Computed values

OI2 [I41/amd], at 0.5 GPa / LDA / calculated bandgap energy 0.00 eV
Sr2SiS4 [Ama2] / TM (remark: doubtful) / CBM effective mass 0.94 m0
Nb2WReTe8 [Pmm2] / rVV10 (remark: without LO-TO splitting) / top zone-centre optical mode 244 cm-1
InGaPAs [Pmm2], -1.6% biaxial strain in the (001) plane / PBEsol / harmonic average of the effective mass of holes over crystal directions 0.074 m0 / energy relative to the unstrained structure 4.057 meV atom⁻¹ / mean in-plane stress σ∥ (positive = tensile) -1.680 GPa